DFT results

At the DFT (PBEsol) level, Cl diffusion along the Σ13 (320)[001] symmetric tilt grain boundary in fcc Cu (remark: the same calculation in r2SCAN missed its lab check) shows an energy of Cl in the substitutional position above its ground-state configuration there of 0.22 eV, an energy difference between the substitutional Cl–vacancy pair on Cu sites and the most stable state of Cl there of 0.00 eV and an E(Cl interstitial or interstitialcy) − E(most stable Cl state there) of 0.44 eV.
At the r2SCAN meta-GGA level, Cl diffusion along the coincidence interface of Cu(111) with O-terminated α-quartz SiO2(0001) (4:1 heterointerface supercell, azimuthal angle 0°, misfit strain of 2.8% and 2.8% accommodated in SiO2) (remark: this method missed its lab check; an idealized interface) shows an energy of Cl in the substitutional position above its ground-state configuration there of 0.16 eV, an energy difference between the substitutional Cl–vacancy pair on Cu sites and the most stable state of Cl there of 0.00 eV and an E(Cl interstitial or interstitialcy) − E(most stable Cl state there) of 0.39 eV.